According to HSE06 on r2SCAN geometries, 1/2[1-10](111) slip in GaSb (space group F-43m, no. 216) (shuffle set, n = 10×10²⁰ cm⁻³) (remark: not checked against measurements; the cell has little or no gap) has an unstable stacking fault energy γ_usf with relaxation only normal to the slip plane of 768 mJ/m². According to r2SCAN, 1/6[11-2](111) slip in ZnTe (space group F-43m, no. 216) (glide-set plane, p-type with a carrier density of 10×10²⁰ cm^-3) (remark: not checked against measurements) has an unstable stacking fault energy γ_usf with relaxation only normal to the slip plane of 511 mJ/m², a u_max/u_slip on the γ-line, with relaxation only perpendicular to the slip plane of 0.5, a maximum restoring stress, relaxation along the plane normal only of 7.25 GPa and a γ-surface energy at the full slip vector, atoms relaxed only perpendicular to the slip plane of 21.9 mJ/m². At the LDA on r2SCAN geometries level, slip along [100] on the (001) plane of NiSi2 (space group Fm-3m, no. 225) (interplanar spacing at the slip plane 1.31 Å, 2% biaxial tensile strain in the slip plane) (remark: not checked against measurements) shows an unstable stacking energy, atoms relaxed laterally as well as along the fault normal of 1395 mJ/m². At the r2SCAN level, slip along [1-10] on the (112) plane of NbAs (space group I4_1md, no. 109) (interplanar spacing 1.89 Å at the slip plane) (remark: not checked against measurements) shows an unstable stacking fault energy γ_usf with relaxation only normal to the slip plane of 2472 mJ/m², a u_max/u_slip on the γ-line, with relaxation only perpendicular to the slip plane of 0.5 and a maximum restoring stress, relaxation along the plane normal only of 20.47 GPa. According to LDA on r2SCAN geometries, 1/6[11-2](111) slip in Rh (space group Fm-3m, no. 225) (2% in-plane biaxial compression) (remark: not checked against measurements) has an unstable stacking fault energy γ_usf with relaxation only normal to the slip plane of 546 mJ/m² and a γ-surface energy at the full slip vector, atoms relaxed only perpendicular to the slip plane of 251 mJ/m². At the PBEsol on r2SCAN geometries level, 1/6[11-2](111) slip in ZnSe (space group F-43m, no. 216) (glide set, 3% tensile strain normal to the slip plane, including the work done against the constant normal stress) (remark: not checked against measurements) shows an unstable stacking fault energy γ_usf with relaxation only normal to the slip plane of 657 mJ/m² and a γ-surface energy at the full slip vector, atoms relaxed only perpendicular to the slip plane of 13.3 mJ/m². At the r2SCAN level, 1/3[-12-10](10-10) slip in BeO (space group P6_3mc, no. 186) (interplanar spacing 1.55 Å at the slip plane) (remark: not checked against measurements) shows an unstable stacking energy, atoms relaxed laterally as well as along the fault normal of 2467 mJ/m² and a position of the unstable stacking fault as a fraction of the slip vector (normal and lateral relaxation) of 0.5. At the LDA on r2SCAN geometries level, slip by 1/2[1-11] on (110) in WSi2 (space group I4/mmm) (between atomic planes 2.27 Å apart) (remark: not checked against measurements) shows an unstable stacking energy, atoms relaxed laterally as well as along the fault normal of 2093 mJ/m². At the PBEsol on r2SCAN geometries level, 1/2[1-10](111) slip in TaC (space group Fm-3m, no. 225) (remark: not checked against measurements) shows an unstable stacking energy, atoms relaxed laterally as well as along the fault normal of 1705 mJ/m². At the r2SCAN level, 1/3[1-100](0001) slip in CdS (space group P6_3mc, no. 186) (glide set, ε_∥ = +2% (biaxial, in the slip plane, tension positive)) (remark: not checked against measurements) shows an unstable stacking fault energy γ_usf with relaxation only normal to the slip plane of 584 mJ/m², a u_max/u_slip on the γ-line, with relaxation only perpendicular to the slip plane of 0.5, a maximum restoring stress, relaxation along the plane normal only of 7.86 GPa and a γ-surface energy at the full slip vector, atoms relaxed only perpendicular to the slip plane of 21.5 mJ/m². According to r2SCAN, 1/3[2-1-10](0001) slip in Ru (space group P6_3/mmc, no. 194) (remark: not checked against measurements) has an unstable stacking energy, atoms relaxed laterally as well as along the fault normal of 1013 mJ/m² and a position of the unstable stacking fault as a fraction of the slip vector (normal and lateral relaxation) of 0.3. At the LDA on r2SCAN geometries level, 1/2[1-10](111) slip in Cu3Au (space group Pm-3m, no. 221) (slip between atomic layers 2.22 Å apart, 3% tension along the plane normal, energies as enthalpies at fixed normal stress) (remark: not checked against measurements) shows an unstable stacking fault energy γ_usf with relaxation only normal to the slip plane of 448 mJ/m² and a γ-surface energy at the full slip vector, atoms relaxed only perpendicular to the slip plane of 127 mJ/m². At the RPBE on r2SCAN geometries level, slip along [100] on the (010) plane of PdSi (space group Pnma, no. 62) (glide-plane interlayer distance 1.72 Å, b the shortest and c the longest cell axis) (remark: not checked against measurements) shows an unstable stacking fault energy γ_usf with relaxation only normal to the slip plane of 1103 mJ/m². At the r2SCAN level, 1/3[-12-10](10-10) slip in GaN (space group P6_3mc, no. 186) (cut between planes with d = 1.84 Å, electron carrier density 10×10²⁰ cm⁻³) (remark: not checked against measurements) shows an unstable stacking fault energy γ_usf with relaxation only normal to the slip plane of 2460 mJ/m², a u_max/u_slip on the γ-line, with relaxation only perpendicular to the slip plane of 0.5 and a maximum restoring stress, relaxation along the plane normal only of 25.32 GPa. At the PBEsol on r2SCAN geometries level, 1/3[-12-10](10-10) slip in BN (space group P6_3mc, no. 186) (interplanar spacing 1.47 Å at the slip plane) (remark: not checked against measurements) shows an unstable stacking fault energy γ_usf with relaxation only normal to the slip plane of 5940 mJ/m². According to PBEsol on r2SCAN geometries, 1/2[1-11](110) slip in Ta (space group Im-3m, no. 229) (ε_⊥ = −3% (tension positive), energies as enthalpies at the resulting constant normal stress) (remark: not checked against measurements) has an unstable stacking fault energy γ_usf with relaxation only normal to the slip plane of 890 mJ/m². At the HSE06 on r2SCAN geometries level, 1/6[11-2](111) slip in GaP (space group F-43m, no. 216) (glide-set plane, compressed 3% along the slip-plane normal, with the work term of that constant normal stress included in the energy) (remark: not checked against measurements) shows an unstable stacking fault energy γ_usf with relaxation only normal to the slip plane of 1594 mJ/m² and a γ-surface energy at the full slip vector, atoms relaxed only perpendicular to the slip plane of 54.2 mJ/m². At the LDA on r2SCAN geometries level, slip along [010] on the (001) plane of NiGe (space group Pnma, no. 62) (glide-plane interlayer distance 1.00 Å, b the shortest and c the longest cell axis) (remark: not checked against measurements) shows an unstable stacking fault energy γ_usf with relaxation only normal to the slip plane of 1637 mJ/m². At the RPBE on r2SCAN geometries level, slip along [100] on the (011) plane of MoSi2 (space group I4/mmm, no. 139) (interplanar spacing at the slip plane 0.95 Å, 3% compressive strain normal to the slip plane, work against the constant normal stress included) (remark: not checked against measurements) shows an unstable stacking fault energy γ_usf with relaxation only normal to the slip plane of 2310 mJ/m². At the HSE06 on r2SCAN geometries level, slip by 1/2[1-10] on (111) in BeSe (space group F-43m) (in the shuffle set) (remark: not checked against measurements) shows an unstable stacking fault energy γ_usf with relaxation only normal to the slip plane of 1470 mJ/m². At the r2SCAN level, 1/2[1-10](111) slip in TiN (space group Fm-3m, no. 225) (remark: not checked against measurements) shows an unstable stacking fault energy γ_usf with relaxation only normal to the slip plane of 2407 mJ/m², a u_max/u_slip on the γ-line, with relaxation only perpendicular to the slip plane of 0.5 and a maximum restoring stress, relaxation along the plane normal only of 33.18 GPa. At the PBEsol on r2SCAN geometries level, 1/2[1-10](110) slip in BeTe (space group F-43m, no. 216) (remark: not checked against measurements; the true top may lie between two points) shows an unstable stacking energy, atoms relaxed laterally as well as along the fault normal of 1017 mJ/m². At the r2SCAN level, 1/3[2-1-10](01-10) slip in TiSi2 (space group P6_222, no. 180) (interplanar spacing 0.66 Å at the slip plane) (remark: not checked against measurements) shows an unstable stacking fault energy γ_usf with relaxation only normal to the slip plane of 2146 mJ/m², a u_max/u_slip on the γ-line, with relaxation only perpendicular to the slip plane of 0.31 and a maximum restoring stress, relaxation along the plane normal only of 28.32 GPa. According to LDA on r2SCAN geometries, slip by 1/3[-1-123] on (11-22) in Sc (space group P63/mmc) (remark: not checked against measurements) has an unstable stacking fault energy γ_usf with relaxation only normal to the slip plane of 862 mJ/m².